First-principles data

Calculations on trigonal Sn2TiS3Se3 (P3m1) with HSE06 yield a calculated smallest direct gap of 1.129 eV.

Calculations on monoclinic Tl2HSeBr (P2_1/m) (+2.4% equibiaxial strain in (001)) with HSE06 yield a calculated smallest direct gap of 2.244 eV.

Calculations on tetragonal MgGeP2 (I-42d) ([100], [001] shear strain component = +2.25%) with PBEsol yield a calculated smallest direct gap of 1.262 eV. As measured, unstrained MgGeP2 (sphalerite, F-43m) has a band gap of 2.0 eV.

With r²SCAN0, we obtain for orthorhombic ScSbO4 (Cmmm) (-3% equibiaxial strain in (010)) a calculated smallest direct gap of 5.235 eV.

With LDA, we obtain for monoclinic K3NaZn2Se4 (Cm) a calculated smallest direct gap of 1.985 eV.

With sX-LDA, we obtain for triclinic Sc2Si4O11 (P-1) a calculated smallest direct gap of 5.783 eV.

Calculations on cubic GeF4 (I-43m) with HSE06+D3 yield a calculated smallest direct gap of 8.460 eV.

With HSE06, we obtain for monoclinic CsRb2InBr4 (P2/m) (+3.6% axial strain along [010] at fixed cross-section) a calculated smallest direct gap of 4.132 eV.

With PBEsol, we obtain for monoclinic Tl2BaSn2Te4 (C2/m) (+3% [010] uniaxial strain) a calculated smallest direct gap of 0.757 eV.

Calculations on rhombohedral ordered Mg0.8Zn0.2Se (R3m) (+3% axial strain along [1-100] at fixed cross-section) with HSE06 yield a calculated smallest direct gap of 2.794 eV, an energy relative to the unstrained cell of 5.741 meV/atom and a uniaxial stress, positive in tension of 2.349 GPa.

Calculations on trigonal ScTlGeBr6 (P312) with CAM-B3LYP yield a calculated smallest direct gap of 6.550 eV.

With r²SCAN+D3(BJ)-ATM, we obtain for orthorhombic RbKAuBi (Ama2) a calculated smallest direct gap of 1.400 eV.